## P-31m CaSb2O6 (11-20)/P63mc AlN (10-10) junction
r2SCAN+rVV10 results
work of separation: 2.87 J/m²
shortest distance across: 1.75 Å
interface dipole: 0.840 eV

## R-3m Ca2AsI (10-14)/Fd-3m Ge (100) junction
r2SCAN+rVV10 results
work of separation: 0.962 J/m²
shortest distance across: 2.56 Å
interface dipole: -1.22 eV

## P63/mmc Mg (10-11)/C2/m TiO (001) junction, lattice match 4
r2SCAN+rVV10 results
work of separation: 1.60 J/m²
shortest distance across: 1.95 Å
contact potential: -0.134 eV

## Fm-3m Au (111)/C2/m MnPS3 (001) junction, lattice match 2
r2SCAN+rVV10 results
remark: this method failed a lab check: work of separation
work of separation: 0.455 J/m²

## P63/mmc Lu(0001) on R-3m KNdTe2(0001)
r2SCAN+rVV10 results
remark: this method failed a lab check: work of separation
work of separation: 0.230 J/m²

## P-3m1 ZrSe2 (0001)/P4mm BaTiO3 (100) junction
r2SCAN+rVV10 results
work of separation: 0.425 J/m²
shortest distance across: 3.33 Å

## Ima2 Ba2In2O5 (100)/I-4 Cu2ZnGeTe4 (001) junction
r2SCAN+rVV10 results
work of separation: 1.94 J/m²
shortest distance across: 1.71 Å
interface dipole: -1.18 eV

## P-3m1 TiS2 (0001)/I4/mmm SnF4 (001) junction
r2SCAN+rVV10 results
work of separation: 0.179 J/m²
shortest distance across: 3.02 Å
interface dipole: -0.776 eV

## I41/amd YPO4 (100)/P-3m1 CaMg2N2 (0001) junction
r2SCAN+rVV10 results
work of separation: 1.06 J/m²
shortest distance across: 1.99 Å
interface dipole: 1.63 eV

## Fm-3m Pt (110)/Pbcn W2C (101) junction
r2SCAN+rVV10 results
work of separation: 5.57 J/m²
shortest distance across: 2.15 Å
contact potential: 1.19 eV

## P63/mmc Os (10-10)/I4/m Ti5Se4 (110) junction
r2SCAN+rVV10 results
work of separation: 2.56 J/m²
shortest distance across: 2.39 Å
contact potential: 1.55 eV

## I4/mmm Ca4As2O (001)/Fd-3m Ge (100) junction
r2SCAN+rVV10 results
work of separation: 0.962 J/m²
shortest distance across: 2.58 Å
interface dipole: -1.66 eV

## P42/nmc ZrO2 (100)/I-42d CuBS2 (101) junction, lattice match 2
r2SCAN+rVV10 results
work of separation: 0.993 J/m²
shortest distance across: 1.86 Å
interface dipole: -1.22 eV

## Ibam SiS2(010) on Fm-3m BaO(100)
r2SCAN+rVV10 results
work of separation: 0.224 J/m²
shortest distance across: 3.59 Å
interface dipole: 0.128 eV

## R3m BaTiO3(11-20) on Fm-3m CaF2(110), fit 2
r2SCAN+rVV10 results
work of separation: 1.19 J/m²
shortest distance across: 2.09 Å
interface dipole: 1.73 eV

## Pnma LaYO3 (001)/F-43m LuNiSb (110) junction
r2SCAN+rVV10 results
work of separation: 2.13 J/m²
shortest distance across: 2.04 Å
interface dipole: -1.18 eV